Computed values

DD-RSH-CAM with spin-orbit coupling predicts that monoclinic Cs<sub>2</sub>Rb<sub>3</sub>Sr<sub>2</sub>Ta<sub>2</sub>O<sub>8</sub>F<sub>3</sub> (space group C2) has a theoretical lowest direct band-to-band transition energy minus band gap in DD-RSH-CAM of 0.00 eV.
r2SCAN+rVV10 gives a (010)-oriented surface of orthorhombic K<sub>2</sub>TeOF<sub>4</sub> (space group Cmcm) a surface energy of 0.18 J m⁻².
r²SCAN predicts that orthorhombic CaGa<sub>2</sub>O<sub>4</sub> (space group Pna2<sub>1</sub>) has a formation energy per atom of -2.46 eV/atom.
vdW-DF-cx gives monoclinic Mg<sub>3</sub>HfTi<sub>2</sub>N<sub>6</sub> (space group C2/m) a formation energy per atom of -1.53 eV/atom.
HSE06 predicts that Fe2TaAl (space group P4/mmm) has a theoretical bandgap of 1.10 eV.
r2SCAN+rVV10 predicts that Na2Li4Au3Sn3 (space group P3m1) has a formation energy per atom of -0.45 eV/atom.
r²SCAN predicts that tetragonal Pt<sub>4</sub>Cu<sub>5</sub> (space group I4/mmm) has a formation energy per atom of -0.14 eV/atom.
r²SCAN predicts that a (110)-oriented surface of orthorhombic La<sub>3</sub>GaO<sub>6</sub> (space group Cmc2<sub>1</sub>) has an ionization energy of 4.96 eV.
r²SCAN predicts that SrSi(BO3)2 (space group Ibam) has a shear modulus of 33 GPa and a Young's modulus of 87 GPa.
r²SCAN gives triclinic Ba<sub>7</sub>Sr<sub>6</sub>Hg(O<sub>2</sub>)<sub>14</sub> (space group P1) a theoretical bandgap of 2.14 eV.
DD-r2SCANH with spin-orbit coupling predicts that tetragonal CuAl<sub>3</sub>PN<sub>5</sub> (space group P-42<sub>1</sub>m) has an E<sub>g</sub>^dir − E<sub>g</sub> (DD-r2SCANH) of 0.46 eV.
band alignment in G0W0 (on r2SCAN's bands) predicts that a (100)-oriented surface of monoclinic Ba<sub>2</sub>O(N<sub>3</sub>)F (space group C2/c) (remark: about 1.1 eV less on a face of like energy) has an ionisation potential of the most stable crystal face from one-shot GW of 6.83 eV and an E<sub>vac</sub> − E<sub>CBM</sub> (G_0W_0) of 0.66 eV.